Calculated properties

Calculations on an O vacancy with added H near the interface of amorphous HfO2 on amorphous InGa3Zn2O8 (0.1 Å into the amorphous HfO2 from interface 2) with TASK (remark: one site in one model; shallow levels aren't counted; the passivant doesn't stay bonded at the defect; a nearby site is lower; a lower state of another sort isn't counted) yield a q(EF = E_VBM), a-InGa3Zn2O8 of 3 e and a charge state of lowest formation energy at the conduction band minimum of amorphous InGa3Zn2O8 of 1 e.